Simulation summary

compound	theory	remark	result
R-3c Al2O3(0001) on Pa-3 RuTe2(111)	r2SCAN+rVV10	-	interface separation energy 0.663 J m⁻²; d_min (film–substrate) 2.72 Å; dipole potential step across the interface 0.523 eV
YNiSb (110) (F-43m)/SiC (110) (F-43m) interface	r2SCAN+rVV10	-	interface separation energy 2.62 J m⁻²; d_min (film–substrate) 1.99 Å; dipole potential step across the interface -1.49 eV
CuZn (110) coating on Mo2C (110) (ζ-Fe2N type)	r2SCAN+rVV10	-	work of interfacial separation per unit area 3.20 J m⁻²; work of adhesion (capped at twice the metal surface energy) 3.20 J m⁻²; contact angle 10.3 degrees; interfacial distance 1.86 Å
Al (100) (Fm-3m)/ZnIn2Se4 (100) (I-4) interface	r2SCAN+rVV10	this method failed a lab check: work of separation	interface separation energy 0.725 J m⁻²
P63/mcm Hf5Si3(10-10) on Pm-3m MgPd(110)	r2SCAN+rVV10	-	interface separation energy 3.26 J m⁻²; d_min (film–substrate) 2.72 Å; work function of Hf5Si3 minus that of MgPd -0.262 eV
Sn (101) (I41/amd)/ZrTe2 (0001) (P-3m1) interface	r2SCAN+rVV10	-	interface separation energy 0.477 J m⁻²; d_min (film–substrate) 3.17 Å; work function of Sn minus that of ZrTe2 -0.887 eV
Pd3B (001) (Pnma)/Cu (110) (Fm-3m) interface, lattice match 2	r2SCAN+rVV10	-	interface separation energy 3.20 J m⁻²; d_min (film–substrate) 2.04 Å; work function of Pd3B minus that of Cu 0.458 eV
I-42d CuBSe2(101) on P63/mmc MoTe2(0001)	r2SCAN+rVV10	-	interface separation energy 0.426 J m⁻²; d_min (film–substrate) 2.62 Å; dipole potential step across the interface 0.374 eV
AgAlS2 (103) (I-42d)/Cu2CdSnS4 (103) (I-42m) interface	r2SCAN+rVV10	-	interface separation energy 1.58 J m⁻²; d_min (film–substrate) 2.24 Å; dipole potential step across the interface 0.860 eV
MoTe2 (001) (P21/m)/NbSb2 (10-1) (C2/m) interface	r2SCAN+rVV10	-	interface separation energy 0.336 J m⁻²; d_min (film–substrate) 3.02 Å; work function of MoTe2 minus that of NbSb2 -0.146 eV
Immm Na2PtO2(011) on R-3 CaSnF6(01-12)	r2SCAN+rVV10	-	interface separation energy 0.768 J m⁻²; d_min (film–substrate) 2.10 Å; dipole potential step across the interface -2.06 eV
NbN (100) (Fm-3m)/Cu (100) (Fm-3m) interface, lattice match 4	r2SCAN+rVV10	-	interface separation energy 1.97 J m⁻²; d_min (film–substrate) 2.15 Å; work function of NbN minus that of Cu -1.35 eV